First-principles data

Within PET-MAD-S 1.6 (machine-learned potential), Cl(Se) in ordered ScSe0.5S0.5 in P63/mmc (substitution level 1/8) is found to have an energy of substitution of 0.70 eV.
Mo substituting for Ni in Ni3In in P63/mmc (1 in 18) was studied in PBEsol, where its energy of substitution equals 0.74 eV.
Within MACE-MPA-0 (machine-learned potential), S substituting for N (site 4 of 4) in YSc6N7 in Immm (1 in 14) is found to have an energy of substitution of 0.45 eV.
Within PBEsol, Mo(V) in VNiO4 in Imma (substitution level 1/6) (remark: doubtful) is found to have an energy of substitution of 0.74 eV.
Ni(Ge) in GaZn2LaGe in Cmme (substitution level 1/6) was studied in PBEsol, where its energy of substitution equals 0.51 eV.
Sn substituting for Zr in Y3Zr2N4 in P-3m1 (1 in 8) was studied in HSE06, where its energy of substitution equals 6.36 eV.
Ca(Zn) (site 2 of 2) in 4H-ZnS (substitution level 1/16) was studied in PET-OMat-S (machine-learned potential), where its energy of substitution equals -1.48 eV.
Within PBEsol, Sn substituting for Sb in Sr2Rh5Sb4 in Fmmm (1 in 12) is found to have an energy of substitution of -0.06 eV.
Si(Ga) in GaY3N in R-3m (substitution level 1/7) was studied in r2SCAN, where its energy of substitution equals 0.32 eV.
Within PBEsol, In substituting for Ge in Li2BaCd2Ge2 in R-3m (1 in 8) is found to have an energy of substitution of 0.60 eV.
Within PET-OMat-S (machine-learned potential), Ga(Si) (5-fold site) in ordered CaZn2Ge0.5Si1.5 in C222 (substitution level 1/9) is found to have an energy of substitution of 0.00 eV.
Sn(Co) in NbCoSr2O6 in Fm-3m (substitution level 1/4) was studied in r2SCAN (remark: doubtful: two programs disagree under PBEsol), where its energy of substitution equals -0.74 eV.